Computed values

amorphous SiO₂ with a monoclinic HfO₂(001) overlayer, O atom (bonded to 1 Si at 1.67 Å and 2 Hf at 2.10 to 2.11 Å; 2.3 Å from the defect's centre; 0.3 Å into the monoclinic HfO2 from the interface) at an O vacancy (charge +1; spin moment 1 μB; 2.6 Å into the monoclinic HfO2 from the interface) in a stack by HSE06 ΔSCF (remark: atoms' shifts narrowly missed their lab check; one small model of the interface; the mean of any spin-split line) => O 1s BE shift vs. the mean BE inside defect-free m-HfO₂ 1.12 eV
a-InGaZnO (In:Ga:Zn = 2:1:2), O atom (neighbours Zn at 1.95 Å (which has 4 O), In at 2.06 Å (5 O), In at 2.16 Å (5 O), In at 2.64 Å (6 O)), defect-free, melt-quenched sample 4 by r2SCAN ΔSCF (remark: not checked against measurements; a learned potential made the glass) => O 1s core-level binding energy shift relative to the O average in the defect-free film 0.13 eV
all-amorphous Al₂O₃-on-InGaZnO₄ stack, O atom (bonded to 3 Al at 1.78 to 1.89 Å; 2.9 Å from the defect's centre; 5.3 Å into the amorphous Al2O3 from the interface) at an O vacancy with added Cl (charge +1; 5.2 Å into the amorphous Al2O3 from the interface) in a stack by PBEsol ΔSCF on HSE06 geometries (remark: atoms' shifts narrowly missed their lab check; one small model of the interface) => E_B(O 1s, with defect) − E_B(O 1s, same atom without defect) 0.66 eV, initial-state O 1s binding energy shift relative to the same atom in the defect-free structure 0.79 eV, final-state relaxation contribution to the O 1s BE shift vs. the same atom with no defect -0.13 eV
bare Ir(111), O atom (in H2O; bonded to 2 H, and to Ir of the surface; donating an H bond to O) of reacted H2O2 (split into H2O (on Ir) and O (on Ir)), coverage 0.98 per nm² by r2SCAN ΔSCF on r2SCAN+rVV10 geometries (remark: not checked against measurements; other products may be lower) => ΔE_B(O 1s) relative to H₂O₂(g) (O bound to H and O) after adding Φ of the adsorbate-free surface -2.09 eV, initial-state part of the O 1s shift (relative to O bonded to H and O in gaseous H2O2, after adding the adsorbate-free surface's work function) 1.14 eV, final-state (screening) part of the O 1s shift (relative to O bonded to H and O in gaseous H2O2, after adding the adsorbate-free surface's work function) -3.23 eV
hydroxylated (0001) surface of wurtzite ZnO with 5.6 bridging OH groups per nm², O atom (in C2H5O3Zn; bonded to 2 O) of the adsorbed product of the step O-ZnEt* + O3 → O-Zn(CH2CH2-OOOH)* (earlier: ZnEt2 binds at O-H and loses Et as C2H6), coverage 0.92 × 10¹⁴ cm⁻² by HSE06 ΔSCF on r2SCAN+rVV10 geometries (remark: not checked against measurements; the slab has an unscreened polarization field; the product may have lower forms; less sure, as electrons probably drifted into a level that the hole pulls down) => core-level O 1s binding-energy shift (relative to O bonded to 2 O in gaseous O3) -9.26 eV
amorphous InGaZnO4 of low density (5.53 g/cm³), O atom (neighbours Ga at 1.84 Å (which has 4 O), Ga at 1.87 Å (4 O), Zn at 2.00 Å (4 O); 2.7 Å from the defect) at an O vacancy holding one H (charge -1; as H on metal; the missing O was bonded to 1 In, 1 Ga and 1 Zn; nearest metals Zn at 1.8 Å, In at 2.4 Å, Ga at 2.8 Å, In at 2.9 Å and Zn at 3.0 Å) by r2SCAN ΔSCF (remark: not checked against measurements; a learned potential made the glass; metals trap two of the electrons, and in HSE06 such forms are almost never as stable as charge +1; includes a lasting rearrangement of the glass; without the cell's charged background, about 0.2 eV higher per unit of positive charge) => O 1s core-level binding energy shift relative to the O average in the defect-free film 0.91 eV
a-InGaZnO (In:Ga:Zn = 10:1:1), O atom (neighbours Zn at 1.97 Å (which has 4 O), In at 2.09 Å (5 O), In at 2.20 Å (6 O), In at 2.20 Å (6 O)), defect-free, melt-quenched sample 2 by r2SCAN ΔSCF (remark: not checked against measurements; a learned potential made the glass) => O 1s core-level binding energy shift relative to the O average in the defect-free film 0.63 eV
In-Ga-O in the amorphous phase (In:Ga at. ratio 1:1), O atom (neighbours Ga at 1.88 Å (which has 4 O), Ga at 1.89 Å (4 O), In at 2.08 Å (5 O); 2.37 Å from the defect) at interstitial H (charge -1; as H on metal; nearest metals Ga at 1.7 Å, Ga at 2.2 Å, In at 2.3 Å, In at 2.9 Å and Ga at 3.1 Å) by LAK ΔSCF on r2SCAN geometries (remark: not checked against measurements; a learned potential made the glass; usually not the lowest form at this charge; includes a lasting rearrangement of the glass; without the cell's charged background, about 0.2 eV higher per unit of positive charge) => O 1s core-level binding energy shift relative to the O average in the defect-free film -0.30 eV